TiGeSi (Fdd2), (100) facet, 3.7 Å thick film by DFT-LDA → density of electronic states g(E) within roughly 0.2 eV on either side of the Fermi level 0.650 states/eV per atom
Si₃As₄ (P31c), Al on the Si site (site 2 of 2), 1 in every 12 substituted by GGA-PBE (remark: doubtful: it includes the strain energy of another functional's geometry) → substitution energy -0.69 eV
ordered Ga₀.₅Al₀.₅N, (112̄0)-oriented slab, ~8 Å thick, outermost Al replaced by In by GGA-PBEsol → VBM depth below vacuum 5.53 eV
YSc2N3 (Cmcm), Ge substituting for N (next to 5 Sc and 1 Y), 1 in 12 by r²SCAN → substitution energy 6.06 eV
ordered Hf₀.₅Ti₀.₅N (P6̄m2) by PET-OMAD-S (machine-learned potential) → Hill shear modulus 149.0 GPa, VRH Young's modulus 371.2 GPa, elastic stiffness coefficient c11 466.8 GPa, elastic stiffness coefficient c12 153.8 GPa, elastic stiffness coefficient c13 106.2 GPa, elastic stiffness coefficient c33 520.1 GPa
W₂Mo (P3̄m1), (101̄0) facet, 7.7 Å thick film by GGA-PBE → electron work function 3.91 eV
Ga4Al4P7As (P3m1), Ge substituting for P (site 3 of 7), 14.3% Ge by GGA-PBEsol → theoretical ε(lowest unoccupied) − ε(highest occupied) 0.000 eV
Al2PBi (R-3m), Hf substituting for Al, under -1.2% of biaxial strain in the (0001) plane, 3.12% Hf by GGA-PBEsol → density of electronic states g(E) within roughly 0.4 eV on either side of the Fermi level 0.392 states/eV per atom